Calculations on Ag2ScAlS2Te2 in C2 with r2SCAN meta-GGA yield a mean electron effective mass of 0.44 electron masses.

Calculations on ZnGeSe in P3m1, No. 156 (using the HgGeSe cell parameters) with mBEEF yield a reflectance at 589 nm of 52.80 %, a refractive index at 589 nm of 4.677, an extinction coefficient at 589 nm of 2.723, a refractive index at 193 nm of 0.628 and an extinction coefficient at 193 nm of 1.956.

Calculations on Mg6MnO8 in Fm-3m with BEEF-vdW yield a Poisson's ratio (Hill average) of 0.203, a longitudinal speed of sound in a polycrystal of 8.697 km/s, a transverse speed of sound in a polycrystal of 5.306 km/s and an elastic Debye temperature of 805.9 K.

Calculations on K2TaBr6 in Fm-3m, No. 225 (+1.5% (001) biaxial strain) with PET-MAD-S 1.6 (machine-learned potential) yield a volume of 32.1 Å³ per atom.